Cr3Se4 (C2/m): theory against experiment

### Density
| source | value | notes |
|---|---|---|
| DFT-PBE | 5.88 g/cm³ | calculated |
| DFT-PBEsol | 6.014 g/cm³ | calculated |
| experiment | 5.818 g/cm³ | monoclinic, NiAs-related, X-ray density, X-ray diffraction |